We ran DFT-LDA on CHf2N4 (P-3m1, No. 164) (+2% uniaxial strain along [0001], other dimensions held) and found that its E_strain is 4.984 meV atom⁻¹ and its stress along the uniaxial loading direction (positive for tension) is 6.942 GPa.